monoclinic Ba2BiTaO6 [C2/m], under uniaxial strain of +1% in the [001] direction by DFT-PBEsol (remark: without LO-TO splitting) -> ω_max(Γ) 754 1/cm
MgHgO2 [P63/mmc] by MS0 -> hole conductivity effective mass (directional harmonic mean) 1.463 m₀
PbMg2CdZn2Se6 [Cm] by DFT-r2SCAN -> enthalpy of formation -0.94 eV per atom
tetragonal TiVPd2Si4 [P4/mmm] by DFT-r2SCAN -> bulk modulus 166 GPa
tetragonal HfTiMnPd [P4mm] by MACE-MPA-0 (machine-learned potential) -> enthalpy of formation -0.48 eV per atom
tetragonal Bi2GeS [I-42d], in the Tl2GeS lattice by DFT-r2SCAN -> lowest zone-center optical phonon frequency (negative if imaginary) -133.0 1/cm
wolframite-type indium vanadate [P2/c], under biaxial strain of -0.75% in the (100) plane by r2SCAN+SOC -> calculated E_g^dir 2.024 eV
orthorhombic LaYCo [Immm], under uniaxial strain of +0.8% in the [100] direction by DFT-PBEsol -> density of electronic states g(E) within roughly 0.2 eV on either side of the Fermi level 0.951 states/eV per atom, elastic strain energy 0.390 meV/atom, uniaxial tensile stress (negative in compression) 0.617 GPa
zinc-blende boron arsenide, P = 12 GPa by DFT-HSE06 -> calculated E_g^dir 4.228 eV [expt.: BAs (F-43m) at ambient pressure: smallest direct gap = 4.12 eV (298 K, ellipsometry)]
monoclinic Cu10InSn [C2/m] by MACE-MPA-0 (machine-learned potential) -> bulk modulus 114 GPa
trigonal CaMg5Sb4 [P-3m1], in the CaMg5As4 lattice by mBEEF -> calculated E_g^dir 1.876 eV
monoclinic Ba2Cu2HfSe3S2 [C2/m] by HISS -> hole conductivity effective mass (directional harmonic mean) 0.502 m₀, alloy formation enthalpy from the C2/m parent compounds Ba2Cu2HfS5 and Ba2Cu2HfSe5 4.714 meV/atom
Sc6InBi2S3 [C2/m] by DFT-PBEsol -> enthalpy of formation -1.29 eV per atom
rhombohedral Sr2AuAs [R-3m] by DFT-PBEsol -> enthalpy of formation -0.85 eV per atom
tetragonal lead orthosilicate [I4/mmm] by WC -> enthalpy of formation -1.69 eV per atom [expt.: Pb2SiO4 (phase not stated): formation enthalpy = -1309 kJ/mol (crystalline state)]
rhombohedral ordered PbHf0.5Zr0.5O3 [R3] by DFT-r2SCAN -> mean high-frequency relative permittivity 4.432, long-wavelength index of refraction (isotropic average) 2.105, double refraction (n_e − n_o) -0.133